Within mTASK, RbCr5S8 (C2/m, No. 12) (+1% biaxial strain in the (001) plane) is found to have a net spin moment of 1.07 μ_B/atom.